DFT results

LAK on r2SCAN geometries predicts that a Zn atom (bonded to 4 O at 1.90 to 2.29 Å) in gallium zinc oxide (amorphous, 1 Ga per 1 Zn) (quenched sample no. 3, free of defects) (remark: such values missed their lab check; a learned potential made the glass) has a quadrupole coupling C_Q of ⁶⁷Zn of 35.0 MHz. PBEsol at r2SCAN's lattice predicts that the complex formed by F incorporated on the O sublattice and Al incorporated on the La sublattice in hexagonal lanthanum oxide (P-3m1) (q = +1, 6-coordinate O site, point group Cs) has a mean distance from Al to 4 O neighbours (for the defect's Al, 70-site cell, one k-point) of 1.812 Å and a bond length F-La (the shortest at the defect, 70-site cell, one k-point) of 2.577 Å. r2SCAN+rVV10 gives a gain peak (mostly the bend of OH bonded to Hf and Si) in the infrared difference spectrum (after less before, reacting groups only, field normal to the surface, 20 cm-1 line width) of the step O-H* + Hf(NMe2)4 → O-Hf(NMe2)3* + HNMe2 on 4H-SiC(0001) with 1 ML of OH atop the surface Si atoms (1.0 nm² surface cell) (remark: not checked against measurements; an idealized termination; the product may have lower forms) an infrared intensity gained (per cell, as that of one line of the same height) of 76 km/mol. r²SCAN gives substitutional F on the O site in amorphous Ga-Zn-O (Ga:Zn = 5:1) (in place of an O atom that was bonded to Ga at 1.84 and 1.86 Å and Zn at 2.03 Å, Fermi level at the bottom of the conduction band, with 1/2 F2 and 1/2 O2 as references) (remark: a learned potential made the glass; not checked against measurements; one site in one model; it settled at another place or with other bonds) a formation energy (charge +1) of -0.20 eV.